DFT results

compound, case, functional, remark, reaction barrier referenced to the separately adsorbed reactants [eV]
the reaction Me-amd* + CH3OH* → HMe-amd* + CH3O* on Ru(0001), "HMe-amd: N,N'-dimethylacetamidine, Me-amd: N,N'-dimethylacetamidinate", r2SCAN+rVV10//rev-vdW-DF2, the same calculation in rev-vdW-DF2 missed its lab check, 0.12
Al(CH3)2* + MoBr4* → Al(CH3)2Br* + MoBr3* on Mo(110), -, RPBE//rev-vdW-DF2, "only an estimate, as no saddle converged; a reactant or product has no intact minimum", 1.01